crystal, symmetry, case, theory, remark, result, experiment
Hf₂Zr₃TiFeSe₂, Cm, -, PET-OMat-S (machine-learned potential), -, aggregate shear-wave velocity VS 2.566 km s⁻¹; Debye temperature from elastic constants 320.7 K, -
face-centered cubic platinum, -, "Si at a substitutional site, 1 in 27", DFT (LDA), -, DOS within ~0.4 eV of EF 1.343 states/eV per atom, -
Cs₂TaOCl₅, I4mm, "neutral O monovacancy, 36-atom cell", WC, "doubtful: the moment doesn't fit the electron count, so bands are partly filled on this k-mesh", total magnetization of the cell 1.752 μB; largest single-site spin moment (m_max) 1.088 μB, -
Ti₂Si, I4/mcm, "(100) facet, 6.1 Å film", hybrid DFT (HSE06), -, DOS within ~0.2 eV of EF 0.501 states/eV per atom, -
Al₅P₂AsSb₂, R3m, -, DFT-PBEsol, -, stiffness matrix element C33 134.1 GPa; stiffness matrix element C44 30.43 GPa; Voigt-Reuss-Hill Poisson ratio ν_VRH 0.274; Vickers hardness HV from an empirical formula 5.381 GPa; longitudinal acoustic velocity (polycrystalline average) 5.702 km s⁻¹; aggregate shear-wave velocity VS 3.180 km s⁻¹, -
LaHCl₂, R3m, "two-dimensional structure, 3 layers", HISS+SOC, -, calculated VBM–CBM gap 6.34 eV, -
Y₂Ni₂Sn, -, "film, in (100) orientation,, about 7 Å thick (on the ordered crystal's own axes)", BEEF-vdW, -, E_vac − EF 3.32 eV, -
NiCuAl₃, -, "film, in (11-20) orientation,, about 8 Å thick, with In for the outermost Al", DFT (r2SCAN), doubtful, DOS within ~0.2 eV of EF 0.518 states/eV per atom, -
Nb₂W₂O₁₁, R-3m, "two-dimensional structure, 2 layers", HSE06+D3, -, nearest-neighbor distance averaged over all atoms 1.808 Å; distance between the outermost atomic planes 17.73 Å; average interlayer distance d 8.566 Å, -
Ga₅Al₃N₈, R3m, "Eu at the Al position (site 2 of 3), 16.7% Eu", DFT-PBEsol, -, total magnetization of the cell 6.001 μB; largest single-site spin moment (m_max) 6.077 μB, -
La₃CrAl₃Ge₂, P-62m, -, rMS-RPBEl, -, DOS within ~0.2 eV of EF 0.345 states/eV per atom; spin polarisation near the Fermi level -18.70 %; largest single-site spin moment (m_max) 3.207 μB, -
Mg₂Co₃Ga, R-3m, -, hybrid DFT (HSE06), -, DOS within ~0.4 eV of EF 0.303 states/eV per atom; spin polarisation near the Fermi level -8.43 %; largest single-site spin moment (m_max) 1.960 μB, -
CaInO₂Cl, C2/m, "(100) facet, 10.8 Å film", HISS, -, calculated VBM–CBM gap 4.07 eV, -
Sr₄Au₂N, I4/mmm, "(100) facet, 12.6 Å film", HISS, -, calculated VBM–CBM gap 0.00 eV, -
MgInBr3, Pnma, "(010) surface, 5.9 Å film", DFT (r2SCAN), -, ionization potential 6.49 eV, -
La₃AuZn₂, -, "film, in (110) orientation,, about 8 Å thick, with Hg for the outermost Au", hybrid DFT (HSE06), -, E_vac − EF 3.29 eV, -
chromium mononitride, I4/mmm, -, M11, -, calculated largest spacing between adjacent energy levels near the Fermi level 6.405 eV; calculated HOMO-LUMO gap 6.405 eV; largest single-site spin moment (m_max) 2.833 μB, "CrN (phase not stated): ordered moment = 2.4 μB (for Cr, 77 K)"
Fe₃Ir, R-3m, "(0001) facet, 4.3 Å film", hybrid DFT (HSE06), -, DOS within ~0.2 eV of EF 0.244 states/eV per atom; spin polarisation near the Fermi level -30.01 %; largest single-site spin moment (m_max) 3.292 μB, -
3R delafossite YCuO₂, -, "Nb at the Cu position, 25% Nb", WC, "doubtful: the cells may differ in a second way, such as a distortion that only some of them made, so their differences needn't come from the stated change", largest single-site spin moment (m_max) 1.217 μB, -
KAlS₂, C2/c, "neutral S monovacancy, 32-atom cell", optPBE-vdW, -, calculated largest spacing between adjacent energy levels near the Fermi level 2.499 eV; calculated HOMO-LUMO gap 2.499 eV, -
ZrTiFe2, P4/mmm, "Mg substituting for Ti, 1 in 8", DFT-PBEsol, -, DOS within ~0.4 eV of EF 0.536 states/eV per atom, -
Hf2NiAg3, P4mm, -, DFT-PBEsol, -, compression modulus 147 GPa, -
TiCu₂, Cmcm, "(010) facet, 9.0 Å film", SCAN+rVV10, doubtful: it includes the strain energy of another functional's geometry, surface energy γ 1.96 J/m², -
Hf2S, P63/mmc, "Cd substituting for Hf, 1 in 16", DFT-PBEsol, -, substitution energy E_sub 1.34 eV, -